3R-MoS2 (R3m)
functional: hybrid DFT (HSE06)
calculated band gap: 1.42 eV

Gd₂Ge₂O₇ (#92)
functional: hybrid DFT (HSE06)
calculated band gap: 5.67 eV

(C₁₆H₁₇ONSe)(C₁₆H₁₇O₂N) (#1)
functional: G0W0 with spin-orbit coupling
calculated band gap: 4.62 eV

ScW₂B₃ (#63)
functional: DFT (r2SCAN)
calculated band gap: 0.00 eV

InGeAsO₆ (#102)
functional: r2SCAN+rVV10
calculated band gap: 1.22 eV

Ta₅SeS₂ (#6)
functional: r2SCAN+D4
calculated band gap: 0.00 eV

NdTaO₄ (#14)
functional: PBE0
remark: 4f levels left out
calculated band gap: 6.01 eV

Zn₃Re₄Si₅O₆N₁₀ (#8), spin-paired calculation
functional: DFT (r2SCAN)
calculated band gap: 2.18 eV

Chevrel-phase KMo₆S₈
functional: DFT (r2SCAN)
calculated band gap: 0.00 eV
experimental value: band gap 0 eV (Chevrel, a metal, no gap)

Zr₂O₂SeS (#99)
functional: hybrid DFT (HSE06)
calculated band gap: 1.46 eV

BeIn₁₅As₁₅Se (#8)
functional: HSEsol
calculated band gap: 0.61 eV

Cs₂TeO₄ (#62)
functional: hybrid DFT (HSE06)
calculated band gap: 4.93 eV

LiCa₃ErO₅ (#5)
functional: hybrid DFT (HSE06)
remark: 4f levels left out
calculated band gap: 5.42 eV

Ba₂₄Ca₂₄Mg₂₃Si₃P₄₆ (#8)
functional: LAK
calculated band gap: 0.51 eV

PbPd₃O₄ (#74)
functional: HSEsol
calculated band gap: 1.01 eV

K2SnTe5 (I4/mcm)
functional: hybrid DFT (HSE06)
calculated band gap: 1.03 eV